Calculated properties

Q: What does PBEsol give for In3Ga5NAs7 (P1, triclinic)?
A: The energy of mixing from Ga8NAs7 and In8NAs7 in the R3 structure is 35.58 meV/atom.

Task: estimate the HSE06 result for In6Ga2NAs7 (P1) (remark: doubtful: it includes the strain energy of another functional's geometry).
Answer: energy of mixing from Ga8NAs7 and In8NAs7 in the R3 structure 24.80 meV/atom